crystal	case	theory	volume per cation at the transition state [Å³]	calculated bandgap (at the transition state) [eV]
polar orthorhombic Hf0.5Zr0.5O2 doped with 6.25% La (cation-site basis) with both compensating (1.56%) and uncompensated (3.12%) vacancies on the O sites	stress-free, one quasi-random Hf15Zr15La2O61 cell, uniform polarization reversal with oxygen crossing the cation planes, through Pbcm	r2SCAN+rVV10	33.28	0.9
ZrO2 (polar orthorhombic, No. 29) doped with La on 3.12% of cation sites and Cl on 1.56% of anion sites	stress-free, one quasi-random Zr31LaO63Cl cell, uniform polarization reversal through the tetragonal structure	r2SCAN+rVV10	34.73	4.5